Calculated properties

According to SCAN0, Cs2BaCdHgS4 [Cm] (remark: doubtful: it includes the strain energy of another functional's geometry) has a formation energy referenced to the C2/m phases of Cs2BaCd2S4 and Cs2BaHg2S4 of -1.265 meV atom⁻¹.